According to hybrid DFT (HSE06), a vacancy of O next to a vacancy of O in HfZrO4 (Pc) (on the O site with 2 Hf + 1 Zr neighbours at a mean 2.11 Å and the O site with 2 Hf + 2 Zr neighbours at a mean 2.19 Å, net spin 0 μB at charge -2 and 1 μB at charge -3) (remark: one charge is never the lowest (negative U); such values missed their lab check) has a relaxation energy (charge -2, from the geometry of charge -3) of 0.85 eV, a Huang Rhys factor (charge -2, from the geometry of charge -3) of 23, an effective phonon energy (charge -2, along the -2/-3 configuration coordinate) of 28 meV, a relaxation energy (charge -3, from the geometry of charge -2) of 0.61 eV, a Huang Rhys factor (charge -3, from the geometry of charge -2) of 15 and an effective phonon energy (charge -3, along the -2/-3 configuration coordinate) of 28 meV.